Calculated properties

| compound | symmetry | method | result |
|---|---|---|---|
| monoclinic Mg8PtCu2 | C2/m | r²SCAN | unscreened free-electron (Drude) plasma energy 6.14 eV; lowest principal unscreened plasma frequency 5.44 eV; lowest plasmon energy ħω_pl 11.85 eV; plasmonic quality factor −ε1/ε2 at 633 nm 1.0; solar absorptance of an opaque sample 21 %; visible light transmission (VLT) through a 10 nm film 24 % |
| La3Zn2Si3 | Cmcm | r²SCAN | unscreened free-electron (Drude) plasma energy 2.41 eV; lowest principal unscreened plasma frequency 1.91 eV; lowest plasmon energy ħω_pl 13.48 eV; solar absorptance of an opaque sample 49 %; visible light transmission (VLT) through a 10 nm film 29 %; spectral width of the hyperbolic regime 0.00 eV |
| rhombohedral Ni2PdGe4 | R-3m | r²SCAN | unscreened free-electron (Drude) plasma energy 6.37 eV; lowest principal unscreened plasma frequency 4.27 eV; lowest plasmon energy ħω_pl 17.48 eV; plasmonic quality factor −ε1/ε2 at 633 nm 0.13; solar absorptance of an opaque sample 36 %; visible light transmission (VLT) through a 10 nm film 23 % |
| tetragonal SmCoAsO | P4/nmm | r²SCAN | unscreened free-electron (Drude) plasma energy 3.43 eV; lowest principal unscreened plasma frequency 0.55 eV; lowest plasmon energy ħω_pl 15.52 eV; onset of interband transitions 0.33 eV; solar absorptance of an opaque sample 61 %; visible light transmission (VLT) through a 10 nm film 45 % |
| tetragonal Ca2InAl | P4/mmm | r²SCAN | unscreened free-electron (Drude) plasma energy 6.14 eV; lowest plasmon energy ħω_pl 11.61 eV; plasmonic quality factor −ε1/ε2 at 633 nm 0.54; solar absorptance of an opaque sample 35 %; visible light transmission (VLT) through a 10 nm film 31 %; spectral width of the hyperbolic regime 0.00 eV |
| orthorhombic HfNb | Imma | r²SCAN | unscreened free-electron (Drude) plasma energy 4.82 eV; lowest principal unscreened plasma frequency 4.13 eV; lowest plasmon energy ħω_pl 13.30 eV; plasmonic quality factor −ε1/ε2 at 633 nm 0.22; solar absorptance of an opaque sample 36 %; visible light transmission (VLT) through a 10 nm film 26 % |
| tetragonal BaMgGaSn2 | I-4m2 | r²SCAN | unscreened free-electron (Drude) plasma energy 3.90 eV; lowest principal unscreened plasma frequency 3.21 eV; lowest plasmon energy ħω_pl 11.52 eV; solar absorptance of an opaque sample 45 %; visible light transmission (VLT) through a 10 nm film 18 %; spectral width of the hyperbolic regime 0.00 eV |
| tetragonal Pd5Ag2Zn | I4/mmm | r²SCAN | unscreened free-electron (Drude) plasma energy 5.21 eV; lowest principal unscreened plasma frequency 5.16 eV; plasmonic quality factor −ε1/ε2 at 633 nm 0.57; solar absorptance of an opaque sample 31 %; visible light transmission (VLT) through a 10 nm film 28 %; spectral width of the hyperbolic regime 0.00 eV |
| tetragonal SrCaLa2Ir | P4/mmm | r²SCAN | unscreened free-electron (Drude) plasma energy 2.62 eV; lowest principal unscreened plasma frequency 2.28 eV; lowest plasmon energy ħω_pl 9.98 eV; solar absorptance of an opaque sample 45 %; visible light transmission (VLT) through a 10 nm film 31 %; spectral width of the hyperbolic regime 0.00 eV |
| tetragonal La2NiCu3As4 | P-4m2 | r²SCAN | unscreened free-electron (Drude) plasma energy 4.23 eV; lowest principal unscreened plasma frequency 2.14 eV; lowest plasmon energy ħω_pl 15.48 eV; solar absorptance of an opaque sample 46 %; visible light transmission (VLT) through a 10 nm film 25 %; spectral width of the hyperbolic regime 0.00 eV |
| orthorhombic Sc5Ni4Ge4Si2 | Immm | r²SCAN | unscreened free-electron (Drude) plasma energy 2.08 eV; lowest principal unscreened plasma frequency 1.51 eV; lowest plasmon energy ħω_pl 17.02 eV; solar absorptance of an opaque sample 49 %; visible light transmission (VLT) through a 10 nm film 24 %; spectral width of the hyperbolic regime 0.00 eV |
| trigonal Ba2Pt | P-3m1 | r2SCAN+rVV10 | unscreened free-electron (Drude) plasma energy 2.63 eV; lowest principal unscreened plasma frequency 2.50 eV; lowest plasmon energy ħω_pl 5.94 eV; plasmonic quality factor −ε1/ε2 at 633 nm 0.32; solar absorptance of an opaque sample 56 %; visible light transmission (VLT) through a 10 nm film 56 % |
| TaNbPd2 | Pmmm | r²SCAN | unscreened free-electron (Drude) plasma energy 6.43 eV; lowest principal unscreened plasma frequency 6.33 eV; lowest plasmon energy ħω_pl 13.82 eV; plasmonic quality factor −ε1/ε2 at 633 nm 0.68; solar absorptance of an opaque sample 33 %; visible light transmission (VLT) through a 10 nm film 23 % |
| orthorhombic NiCu3 | Imm2 | r²SCAN | unscreened free-electron (Drude) plasma energy 6.24 eV; lowest principal unscreened plasma frequency 6.14 eV; plasmonic quality factor −ε1/ε2 at 633 nm 0.58; solar absorptance of an opaque sample 31 %; visible light transmission (VLT) through a 10 nm film 25 %; spectral width of the hyperbolic regime 0.00 eV |
| tetragonal Hf2TaNi | P4/mmm | r²SCAN | unscreened free-electron (Drude) plasma energy 3.75 eV; lowest principal unscreened plasma frequency 3.02 eV; lowest plasmon energy ħω_pl 18.83 eV; plasmonic quality factor −ε1/ε2 at 633 nm 0.37; solar absorptance of an opaque sample 36 %; visible light transmission (VLT) through a 10 nm film 20 % |
| orthorhombic VRuRhIr | Pmmm | r²SCAN | unscreened free-electron (Drude) plasma energy 6.20 eV; lowest principal unscreened plasma frequency 5.82 eV; lowest plasmon energy ħω_pl 12.33 eV; plasmonic quality factor −ε1/ε2 at 633 nm 0.02; solar absorptance of an opaque sample 28 %; visible light transmission (VLT) through a 10 nm film 6 % |